{"formula": "Ta2NiTe6", "sg": "C2/m", "xc": "r²SCAN+rVV10", "cell volume per atom [A^3/atom]": 27.1}
{"formula": "La2PdCu", "sg": "P21/m", "xc": "r2SCAN", "remark": "metallic, and in good metals electrons carry most of the heat", "Pugh's ratio B/G": 5.37, "longitudinal elastic wave velocity (vl) [km/s]": 3.14, "shear sound velocity [km/s]": 1.21, "average elastic wave velocity vm [km/s]": 1.37, "θD [K]": 139, "theoretical minimum κL [W/m-K]": 0.36}